Simulation summary

## Ca12Sn2SiGeO4 (Pmm2)
r²SCAN results
E_mix (ref. Ca₆SnGeO₂ and Ca₆SnSiO₂, both Pmma): -0.003 meV per atom